Computed values

r²SCAN+rVV10 predicts that trigonal TlCdSbBr₆ [P312, trigonal] has a volume of 34.7 Å³/atom.

MACE-MPA-0 (machine-learned potential) predicts that Mg3ZnIn2 [P4/mmm] has a volume of 21.7 Å³/atom.

PET-MAD-S 1.6 (machine-learned potential) gives tetragonal lithium aluminum disulfide [I4̄2d, tetragonal] a volume of 19.9 Å³/atom.

DFT-r2SCAN predicts that triclinic Zn₃Hg₅Se₄Te₄ [P1, triclinic] has a volume of 29.7 Å³/atom.

DFT-r2SCAN gives rhombohedral SnGe₄S₂Te₃ [R3m, rhombohedral] a volume of 26.1 Å³/atom.

DFT-PBEsol gives tetragonal Hf₃Zn₂ [P4/mmm, tetragonal] a volume of 18.2 Å³/atom.

DFT-r2SCAN gives tetragonal InAl₄PSb₄ [I4̄, tetragonal] a volume of 28.3 Å³/atom.

DFT-PBEsol gives Nb5MoSi2 [P-4m2] a volume of 15.8 Å³/atom.